Calculated properties

Within r2SCAN with spin–orbit coupling, mobile electrons in Ba2CaB2O6 (C2/m, monoclinic) is found to have a maximum power factor per unit relaxation time (PF/τ) at 300 K of 4.0 ×10¹⁰ W/(m K² s), a maximum power factor per unit relaxation time (PF/τ) at 600 K of 11 ×10¹⁰ W/(m K² s) and a maximum power factor per unit relaxation time (PF/τ) at 900 K of 19 ×10¹⁰ W/(m K² s).
Holes in SrYGa3O7 (Cmm2) was studied in HSE06 with spin–orbit coupling, where its maximum power factor per unit relaxation time (PF/τ) at 300 K equals 12 ×10¹⁰ W/(m K² s), its maximum power factor per unit relaxation time (PF/τ) at 600 K equals 14 ×10¹⁰ W/(m K² s) and its maximum power factor per unit relaxation time (PF/τ) at 900 K equals 15 ×10¹⁰ W/(m K² s).
Within HSE06 with spin–orbit coupling, electrons in Ca3Mg2Cu2As4 (P-3m1) is found to have a highest power factor normalised by the relaxation time at 600 K with a Seebeck coefficient of magnitude no less than 100 microvolts per K of 34 ×10¹⁰ W/(m K² s).
Electrons in CaGeN2 (I-42d) was studied in HSE06 with spin–orbit coupling, where its maximum power factor per unit relaxation time (PF/τ) at 300 K equals 2.3 ×10¹⁰ W/(m K² s), its maximum power factor per unit relaxation time (PF/τ) at 600 K equals 6.3 ×10¹⁰ W/(m K² s) and its maximum power factor per unit relaxation time (PF/τ) at 900 K equals 11 ×10¹⁰ W/(m K² s).
Within r2SCAN with spin–orbit coupling, holes in Hg3MgTe4 (P-43m, cubic) (remark: The undoped crystal's own electrons and holes change the coefficient by 10 μV/K or more up to 10¹⁸ per cm³ at 300 K, up to 10¹⁹ at 600 K and up to 10¹⁹ at 900 K, and the second set's often at heavier doping and lower temperature too. Those values, of which some even have their sign reversed, hang on the gap, and on giving electrons and holes the same relaxation time. r2SCAN usually makes a gap too narrow. HSE06 gives these bands a gap of 0.48 eV) is found to have a maximum power factor per unit relaxation time (PF/τ) at 300 K of 5.3 ×10¹⁰ W/(m K² s), a maximum power factor per unit relaxation time (PF/τ) at 600 K of 15 ×10¹⁰ W/(m K² s) and a maximum power factor per unit relaxation time (PF/τ) at 900 K of 32 ×10¹⁰ W/(m K² s).
Within r2SCAN with spin–orbit coupling, holes in half-Heusler VCoSn (F-43m) (remark: The undoped crystal's own electrons and holes change the coefficient by 10 μV/K or more up to 10¹⁸ per cm³ at 600 K and up to 10¹⁹ at 900 K, and the second set's often at heavier doping and lower temperature too. Those values hang on the gap, and on giving electrons and holes the same relaxation time) is found to have a maximum power factor per unit relaxation time (PF/τ) at 300 K of 53 ×10¹⁰ W/(m K² s), a maximum power factor per unit relaxation time (PF/τ) at 600 K of 110 ×10¹⁰ W/(m K² s) and a maximum power factor per unit relaxation time (PF/τ) at 900 K of 130 ×10¹⁰ W/(m K² s).
Mobile electrons in CuNa5O2S (P4/mmm, tetragonal) was studied in HSE06 with spin–orbit coupling, where its maximum power factor per unit relaxation time (PF/τ) at 300 K equals 5.5 ×10¹⁰ W/(m K² s), its maximum power factor per unit relaxation time (PF/τ) at 600 K equals 16 ×10¹⁰ W/(m K² s) and its maximum power factor per unit relaxation time (PF/τ) at 900 K equals 26 ×10¹⁰ W/(m K² s).
Within HSE06 with spin–orbit coupling, electrons in Sr2CaAs2 (Ibam) is found to have a maximum power factor per unit relaxation time (PF/τ) at 300 K of 5.4 ×10¹⁰ W/(m K² s), a maximum power factor per unit relaxation time (PF/τ) at 600 K of 17 ×10¹⁰ W/(m K² s) and a maximum power factor per unit relaxation time (PF/τ) at 900 K of 29 ×10¹⁰ W/(m K² s).
Holes in M′-type TaSmO4 was studied in HSE, where its maximum power factor per unit relaxation time (PF/τ) at 300 K equals 6.9 ×10¹⁰ W/(m K² s), its maximum power factor per unit relaxation time (PF/τ) at 600 K equals 22 ×10¹⁰ W/(m K² s) and its maximum power factor per unit relaxation time (PF/τ) at 900 K equals 35 ×10¹⁰ W/(m K² s).
Within HSE06 with spin–orbit coupling, mobile electrons in Sn2ZrBa3O9 (P-3m1, trigonal) is found to have a maximum power factor per unit relaxation time (PF/τ) at 300 K of 2.5 ×10¹⁰ W/(m K² s), a maximum power factor per unit relaxation time (PF/τ) at 600 K of 6.8 ×10¹⁰ W/(m K² s) and a maximum power factor per unit relaxation time (PF/τ) at 900 K of 12 ×10¹⁰ W/(m K² s).
Within HSE06 with spin–orbit coupling, holes in Ga2TaSbO8 (Cmmm) is found to have a maximum power factor per unit relaxation time (PF/τ) at 300 K of 5.1 ×10¹⁰ W/(m K² s), a maximum power factor per unit relaxation time (PF/τ) at 600 K of 15 ×10¹⁰ W/(m K² s) and a maximum power factor per unit relaxation time (PF/τ) at 900 K of 31 ×10¹⁰ W/(m K² s).
Within r2SCAN with spin–orbit coupling, mobile electrons in Bi2BaSe4 (Cmcm, orthorhombic) (remark: The undoped crystal's own electrons and holes change the coefficient by 10 μV/K or more up to 10¹⁸ per cm³ at 600 K and up to 10¹⁹ at 900 K, and the second set's often at heavier doping and lower temperature too. Those values hang on the gap, and on giving electrons and holes the same relaxation time. r2SCAN usually makes a gap too narrow. HSE06 gives these bands a gap of 0.38 eV) is found to have a maximum power factor per unit relaxation time (PF/τ) at 300 K of 2.0 ×10¹⁰ W/(m K² s), a maximum power factor per unit relaxation time (PF/τ) at 600 K of 6.5 ×10¹⁰ W/(m K² s) and a maximum power factor per unit relaxation time (PF/τ) at 900 K of 12 ×10¹⁰ W/(m K² s).